Relaxed structures from a DFT study of Fe on In's site at the P core of the 30° Shockley partial in InP (F-43m)

They can include metastable forms and reference structures, such as a clean host or a free molecule. Learned potentials proposed many of the starting structures, and made any amorphous part.

The defect in the dipole's cell (FeIn287P288, charge +1, net moment 4 μB), relaxed in r2SCAN:
576
Lattice="22.3452 -20.4671 0.9988 21.172 20.4671 -0.9253 0 0 16.707" pbc="T T T"
P 13.007 9.774 -0.404
P 27.514 9.783 -0.254
In 15.432 10.618 -0.281
In 29.907 10.655 -0.341
P 15.466 13.188 -0.261
P 17.889 6.378 -0.227
P 25.14 6.376 -0.189
In 20.304 7.221 -0.19
In 27.538 7.233 -0.247
P 20.284 9.778 -0.208
In 22.696 10.628 -0.203
P 22.703 13.184 -0.167
In 17.893 14.035 -0.181
In 25.11 14.039 -0.201
P 22.806 2.966 -0.101
In 25.203 3.823 -0.123
P 17.965 16.599 -0.094
P 25.138 16.592 -0.12
In 20.395 17.467 -0.068
In 15.771 0.407 0.022
In 22.932 0.413 0.037
In 20.694 -2.982 0.175
In 13.539 -2.97 0.292
In 27.992 -2.996 0.252
P 30.527 -7.242 0.399
P 32.97 -3.758 0.388
In 11.176 -6.538 0.478
In 32.946 -6.353 0.492
P 11.228 -4.032 0.486
P 8.741 -7.277 0.619
In 6.359 -3 0.733
In 35.415 -2.972 0.83
P 6.414 -0.442 0.86
In 4.082 0.464 0.982
P 42.945 -0.438 1.083
In 40.555 0.43 1.139
P 35.647 -0.417 1.233
P 4.415 3 1.24
In 6.876 3.819 1.298
P 6.926 6.379 1.42
In 35.961 3.925 1.501
P 35.976 6.461 1.549
P 9.981 -0.624 1.618
In 9.372 7.175 1.607
P 11.896 2.913 1.715
P 33.547 3.155 1.719
In 31.14 7.301 1.706
P 31.133 9.839 1.73
In 11.796 10.648 1.665
In 14.299 3.813 1.836
P 14.244 6.375 1.763
P 28.76 6.397 1.835
In 16.664 7.221 1.849
P 16.654 9.784 1.82
In 26.309 10.633 1.842
In 28.801 3.846 1.903
P 21.521 6.374 1.907
In 23.928 7.225 1.9
P 23.904 9.779 1.884
In 19.073 10.628 1.877
P 19.094 13.19 1.911
P 26.308 13.186 1.874
In 21.511 14.044 1.929
P 19.177 2.973 1.955
P 26.419 2.968 1.97
In 21.584 3.819 1.976
P 21.57 16.603 2.018
In 23.986 17.47 1.993
P 31.31 -0.455 2.079
P 24.175 -0.444 2.124
In 12.269 0.39 2.083
In 19.323 0.423 2.133
In 26.565 0.417 2.097
In 33.546 0.676 2.14
In 21.947 -16.616 2.238
P 16.924 -0.427 2.17
P 19.531 -17.48 2.28
P 22.008 -14.059 2.329
In 24.429 -13.212 2.338
In 21.994 -6.39 2.342
P 21.927 -3.835 2.268
In 17.091 -2.975 2.301
In 24.336 -2.996 2.28
In 17.215 -13.172 2.389
P 24.446 -10.652 2.372
P 17.204 -10.625 2.422
In 19.615 -9.783 2.373
In 26.869 -9.815 2.419
P 26.857 -7.251 2.391
P 19.583 -7.231 2.358
In 14.748 -6.383 2.442
P 14.699 -3.834 2.399
P 29.237 -3.843 2.372
In 31.659 -2.992 2.426
In 29.279 -6.411 2.468
In 9.966 -3.079 2.464
P 31.73 -10.707 2.562
In 12.374 -9.798 2.561
P 12.354 -7.256 2.603
P 34.164 -7.235 2.605
In 7.537 -6.428 2.716
In 36.599 -6.421 2.818
P 7.564 -3.882 2.775
In 7.85 0.42 2.797
P 36.661 -3.851 2.9
In 39.111 -3.019 3.001
P 2.976 -0.437 3.088
In 0.589 0.435 3.143
P 39.362 -0.463 3.217
In 37.002 0.417 3.294
P 8.14 2.924 3.378
P 37.115 2.982 3.551
In 10.603 3.708 3.741
P 10.587 6.297 3.728
In 34.778 7.291 3.656
In 32.341 4.009 3.813
P 32.349 6.525 3.798
In 13.002 7.198 3.833
P 13.007 9.777 3.775
In 29.926 10.666 3.833
In 27.548 7.246 3.927
P 27.525 9.797 3.922
In 15.431 10.625 3.899
P 15.458 13.195 3.92
P 15.525 2.967 3.97
P 30.016 2.985 3.984
In 17.946 3.813 4.03
P 17.886 6.373 3.952
P 25.15 6.38 3.986
In 20.302 7.22 3.989
P 20.286 9.78 3.968
In 22.699 10.634 3.975
P 22.717 13.194 4.008
In 17.885 14.034 4.001
In 25.127 14.055 3.976
P 22.812 2.969 4.073
In 25.207 3.826 4.052
P 17.948 16.596 4.096
P 25.194 16.615 4.056
In 20.374 17.461 4.114
P 27.733 -0.459 4.222
P 20.577 -0.435 4.21
In 15.657 0.42 4.235
In 22.969 0.418 4.204
In 30.093 0.424 4.162
P 23.133 -17.475 4.325
In 25.561 -16.617 4.333
In 18.346 -16.608 4.381
P 25.631 -14.059 4.43
In 20.808 -13.199 4.424
P 23.207 -7.241 4.439
In 18.376 -6.386 4.449
P 18.315 -3.835 4.382
P 25.564 -3.849 4.388
In 20.714 -2.985 4.351
In 27.979 -3.008 4.434
P 13.222 -0.43 4.351
P 18.394 -14.052 4.465
In 28.061 -13.221 4.498
P 28.091 -10.656 4.519
P 20.814 -10.642 4.46
In 16.004 -9.781 4.522
In 23.231 -9.799 4.457
P 15.972 -7.235 4.515
In 25.626 -6.408 4.468
In 13.478 -2.974 4.472
P 13.602 -10.641 4.616
In 30.521 -9.822 4.63
P 30.53 -7.241 4.574
P 32.983 -3.76 4.564
In 32.95 -6.355 4.668
In 11.115 -6.341 4.667
P 11.056 -3.756 4.682
P 8.736 -7.254 4.796
In 6.442 -2.995 4.903
In 35.443 -3.007 4.991
P 6.741 -0.437 4.993
In 4.298 0.425 5.128
P 42.882 -0.445 5.276
In 40.502 0.435 5.346
In 33.548 0.67 5.325
P 35.785 -0.465 5.385
P 4.448 2.98 5.406
In 6.894 3.808 5.461
P 6.935 6.373 5.585
In 35.974 3.924 5.654
P 35.98 6.461 5.731
In 9.37 7.189 5.787
In 11.797 10.653 5.844
P 11.843 2.884 5.931
P 33.569 3.133 5.857
P 14.23 6.354 5.947
In 31.136 7.307 5.908
P 31.131 9.843 5.914
In 14.274 3.785 6.035
P 28.756 6.4 6.012
In 16.655 7.209 6.027
P 16.65 9.774 5.995
In 26.308 10.628 6.018
P 19.188 2.975 6.132
P 26.415 2.968 6.148
In 28.794 3.85 6.057
P 21.525 6.376 6.082
In 23.931 7.224 6.073
P 23.903 9.778 6.06
In 19.071 10.622 6.053
P 19.096 13.184 6.084
P 26.301 13.179 6.057
In 21.513 14.042 6.102
P 31.436 -0.409 6.228
In 21.593 3.821 6.152
P 21.576 16.602 6.184
In 23.99 17.478 6.152
P 16.966 -0.433 6.288
P 24.158 -0.445 6.32
In 19.357 0.424 6.276
In 26.545 0.417 6.303
In 21.937 -16.612 6.419
P 19.519 -17.477 6.461
P 22.004 -14.055 6.506
In 24.423 -13.201 6.516
P 24.447 -10.643 6.548
P 19.58 -7.23 6.544
In 21.992 -6.39 6.524
P 14.706 -3.848 6.537
P 21.924 -3.836 6.455
P 29.254 -3.83 6.545
In 17.098 -2.983 6.458
In 24.334 -2.997 6.462
In 17.217 -13.17 6.567
P 17.202 -10.622 6.608
In 19.615 -9.783 6.555
In 26.872 -9.807 6.599
P 26.864 -7.243 6.567
In 14.758 -6.397 6.605
In 29.288 -6.401 6.644
In 31.675 -2.957 6.592
In 12.117 0.399 6.563
P 31.73 -10.698 6.739
In 12.375 -9.807 6.698
P 12.359 -7.265 6.695
P 34.163 -7.231 6.785
In 7.531 -6.444 6.905
In 9.934 -3.094 6.916
In 36.596 -6.414 7.005
P 7.533 -3.901 6.996
P 36.647 -3.842 7.1
In 39.094 -3.002 7.187
P 3.004 -0.427 7.184
In 7.689 0.442 7.231
In 0.613 0.436 7.266
P 39.284 -0.44 7.423
In 36.908 0.478 7.529
P 8.095 2.962 7.58
P 9.942 -0.626 7.747
P 37.1 3.02 7.738
In 34.767 7.306 7.833
P 10.577 6.311 7.91
In 10.572 3.727 7.96
In 32.35 3.917 7.969
P 32.362 6.461 7.968
In 12.997 7.202 8.015
P 13.007 9.78 7.951
In 29.908 10.652 8.014
P 15.553 2.972 8.148
P 17.893 6.386 8.129
In 27.539 7.232 8.107
P 20.285 9.781 8.146
P 27.513 9.782 8.1
In 15.434 10.622 8.075
P 15.467 13.191 8.094
P 29.999 3.005 8.154
In 17.962 3.832 8.204
In 25.203 3.823 8.232
P 25.14 6.376 8.165
In 20.309 7.225 8.166
In 22.697 10.629 8.152
P 22.702 13.185 8.187
In 17.894 14.036 8.173
In 25.109 14.038 8.155
P 25.134 16.592 8.235
In 30.181 0.468 8.287
P 22.806 2.966 8.254
P 17.965 16.6 8.26
In 20.395 17.468 8.287
P 20.532 -0.43 8.405
P 27.804 -0.443 8.382
In 15.856 0.437 8.4
In 22.933 0.414 8.392
P 23.142 -17.476 8.492
In 25.571 -16.618 8.494
In 20.696 -2.981 8.531
P 13.517 -0.472 8.513
In 18.345 -16.605 8.564
P 25.634 -14.06 8.597
P 18.396 -14.05 8.643
In 20.809 -13.198 8.603
P 20.82 -10.642 8.637
In 23.235 -9.797 8.636
P 23.215 -7.239 8.615
In 18.361 -6.379 8.63
In 25.633 -6.401 8.644
P 18.291 -3.826 8.566
P 25.576 -3.841 8.563
In 27.992 -2.996 8.605
In 28.067 -13.232 8.669
P 28.092 -10.663 8.694
In 15.987 -9.773 8.703
P 15.951 -7.221 8.705
P 32.971 -3.758 8.741
In 13.554 -3.023 8.657
P 13.576 -10.614 8.796
In 30.52 -9.822 8.81
P 30.527 -7.241 8.753
In 11.18 -6.555 8.838
In 32.946 -6.352 8.846
P 11.23 -4.044 8.85
P 8.741 -7.279 8.973
In 6.355 -3.004 9.092
In 35.415 -2.972 9.183
P 6.4 -0.443 9.229
In 4.068 0.466 9.343
P 42.945 -0.438 9.437
In 40.555 0.43 9.493
P 35.647 -0.417 9.586
P 4.412 3.001 9.594
In 6.871 3.823 9.665
P 6.924 6.383 9.775
In 35.961 3.925 9.854
P 35.977 6.461 9.903
P 9.989 -0.634 9.992
In 9.367 7.184 9.978
In 11.796 10.65 10.023
P 11.889 2.906 10.088
P 33.547 3.155 10.072
P 14.242 6.375 10.121
In 31.141 7.302 10.061
P 31.134 9.84 10.086
In 14.294 3.811 10.207
P 28.761 6.398 10.19
In 16.663 7.22 10.207
P 16.653 9.783 10.175
P 23.904 9.78 10.238
In 19.072 10.628 10.232
In 26.31 10.633 10.197
P 26.309 13.186 10.229
P 19.179 2.976 10.316
P 26.42 2.969 10.324
In 21.587 3.821 10.332
In 28.801 3.847 10.256
P 21.523 6.376 10.262
In 23.929 7.226 10.254
P 19.094 13.19 10.265
In 21.51 14.043 10.284
In 23.986 17.47 10.35
P 31.31 -0.454 10.431
P 21.57 16.603 10.372
P 24.176 -0.444 10.478
In 19.333 0.426 10.502
In 26.566 0.417 10.45
In 33.546 0.676 10.493
P 19.53 -17.48 10.633
In 21.946 -16.616 10.592
P 21.928 -3.835 10.623
In 24.337 -2.996 10.634
P 16.934 -0.418 10.561
In 12.267 0.394 10.561
P 22.008 -14.059 10.682
In 17.215 -13.172 10.742
In 24.429 -13.212 10.692
P 24.446 -10.652 10.725
In 19.615 -9.783 10.727
P 26.858 -7.251 10.745
P 19.583 -7.231 10.712
In 21.994 -6.389 10.696
P 29.237 -3.843 10.725
In 17.093 -2.968 10.659
P 17.204 -10.625 10.776
In 26.869 -9.814 10.774
In 14.748 -6.373 10.809
In 29.279 -6.411 10.822
P 14.697 -3.82 10.786
In 9.972 -3.093 10.839
In 31.659 -2.992 10.78
P 31.728 -10.7 10.92
In 12.377 -9.799 10.918
P 12.357 -7.256 10.964
P 34.164 -7.234 10.96
In 7.538 -6.43 11.072
P 7.565 -3.883 11.13
In 36.599 -6.42 11.173
In 7.839 0.427 11.162
P 36.661 -3.85 11.254
In 39.111 -3.018 11.355
P 2.972 -0.438 11.45
In 0.585 0.435 11.5
P 39.362 -0.462 11.57
In 37.002 0.417 11.648
P 8.149 2.928 11.729
P 37.115 2.982 11.905
In 34.779 7.291 12.01
P 10.586 6.287 12.084
P 13.006 9.774 12.13
In 10.626 3.69 12.155
In 32.341 4.009 12.166
P 32.349 6.525 12.152
In 12.997 7.192 12.196
In 29.927 10.67 12.188
P 15.517 2.965 12.33
P 30.017 2.986 12.337
P 17.884 6.37 12.307
P 25.151 6.381 12.34
In 20.299 7.219 12.344
In 27.549 7.248 12.281
P 20.286 9.779 12.322
P 27.527 9.799 12.276
In 15.429 10.622 12.255
In 22.698 10.634 12.329
P 15.457 13.193 12.274
In 25.129 14.056 12.331
P 22.814 2.97 12.428
In 17.934 3.809 12.388
In 25.208 3.827 12.406
P 22.718 13.194 12.362
In 17.884 14.033 12.356
P 17.947 16.595 12.45
P 25.198 16.615 12.409
In 30.094 0.424 12.515
In 20.373 17.46 12.469
P 27.734 -0.459 12.575
P 20.584 -0.435 12.573
In 15.6 0.412 12.611
In 22.974 0.419 12.561
P 23.131 -17.475 12.679
In 18.346 -16.609 12.734
In 25.559 -16.617 12.689
P 18.316 -3.834 12.738
P 25.564 -3.849 12.742
In 20.714 -2.986 12.706
P 18.395 -14.053 12.818
P 25.63 -14.059 12.785
In 20.808 -13.199 12.777
P 20.815 -10.643 12.813
In 23.231 -9.799 12.811
P 23.208 -7.242 12.792
In 18.376 -6.384 12.804
In 25.626 -6.408 12.822
In 27.98 -3.007 12.788
In 28.061 -13.222 12.858
P 28.09 -10.656 12.874
In 16.004 -9.78 12.876
P 15.974 -7.235 12.873
P 30.529 -7.239 12.929
P 32.983 -3.76 12.918
In 13.467 -2.901 12.851
P 13.154 -0.36 12.854
P 13.603 -10.642 12.972
In 30.52 -9.819 12.988
In 32.95 -6.355 13.023
In 11.118 -6.33 13.027
P 11.065 -3.751 13.047
P 8.74 -7.249 13.151
In 6.447 -2.994 13.263
In 35.443 -3.007 13.345
P 6.744 -0.439 13.352
In 4.305 0.425 13.487
P 42.879 -0.446 13.632
P 35.786 -0.465 13.738
In 40.5 0.435 13.701
In 33.548 0.669 13.679
P 4.448 2.98 13.759
In 6.898 3.796 13.817
P 6.938 6.366 13.938
In 35.974 3.923 14.007
P 35.98 6.46 14.085
In 9.374 7.183 14.142
P 33.569 3.132 14.211
In 11.796 10.651 14.197
P 11.835 2.725 14.268
P 14.22 6.323 14.299
In 31.136 7.308 14.262
P 16.645 9.763 14.348
P 31.132 9.844 14.268
In 14.211 3.737 14.389
In 28.795 3.85 14.411
P 21.525 6.376 14.436
P 28.757 6.401 14.366
In 16.639 7.193 14.381
In 23.932 7.227 14.426
P 23.906 9.781 14.413
In 19.065 10.616 14.407
In 26.311 10.635 14.371
P 19.095 13.18 14.438
P 26.311 13.187 14.41
P 19.186 2.975 14.485
P 26.416 2.969 14.502
In 21.59 3.821 14.505
In 21.511 14.04 14.455
P 21.577 16.6 14.537
In 23.992 17.476 14.505
P 16.959 -0.433 14.64
P 31.436 -0.409 14.582
In 19.345 0.424 14.63
P 24.162 -0.445 14.675
In 26.547 0.418 14.658
P 19.519 -17.477 14.815
In 21.936 -16.612 14.773
P 21.925 -3.837 14.809
In 17.087 -2.979 14.81
In 24.334 -2.997 14.816
P 22.003 -14.055 14.86
In 17.217 -13.172 14.92
In 24.422 -13.202 14.87
P 24.447 -10.643 14.902
In 19.615 -9.783 14.908
P 19.581 -7.231 14.897
P 26.864 -7.243 14.921
In 21.992 -6.391 14.878
P 14.699 -3.841 14.892
P 29.254 -3.829 14.899
In 31.675 -2.957 14.946
Fe 12.045 0.404 14.918
P 17.204 -10.624 14.96
In 26.871 -9.807 14.953
P 12.36 -7.264 15.05
In 14.754 -6.385 14.957
In 29.287 -6.4 14.998
P 31.73 -10.701 15.093
In 12.376 -9.804 15.052
P 34.162 -7.232 15.138
In 7.541 -6.423 15.259
In 9.955 -3.011 15.269
In 36.595 -6.415 15.358
P 7.559 -3.879 15.351
P 36.647 -3.843 15.454
In 39.093 -3.002 15.541
P 3.004 -0.429 15.537
In 0.614 0.436 15.62
In 7.759 0.411 15.58
P 39.283 -0.441 15.777
In 36.907 0.478 15.883
P 8.099 2.949 15.93
P 10.067 -0.542 16.06
P 37.1 3.02 16.092
In 34.767 7.305 16.186
In 10.593 3.684 16.255
In 32.35 3.917 16.323
P 10.582 6.284 16.252
P 32.362 6.46 16.321
In 12.994 7.193 16.358
P 15.542 2.957 16.49
P 29.999 3.005 16.508
In 30.181 0.468 16.641
In 17.944 3.821 16.552
P 13.417 -0.451 16.687
P 27.805 -0.442 16.737
P 23.143 -17.476 16.845
In 25.572 -16.619 16.847
P 20.533 -0.432 16.753
In 18.345 -16.605 16.918
P 18.291 -3.827 16.914
P 25.577 -3.842 16.917
P 18.396 -14.05 16.997
P 25.635 -14.061 16.95
In 20.809 -13.198 16.957
In 28.069 -13.235 17.019
P 28.092 -10.665 17.047
P 20.82 -10.643 16.991
In 23.235 -9.797 16.99
P 15.953 -7.226 17.05
P 23.215 -7.24 16.969
In 18.361 -6.379 16.982
In 25.633 -6.401 16.998
P 13.576 -10.615 17.149
In 15.988 -9.776 17.053
In 30.52 -9.824 17.162
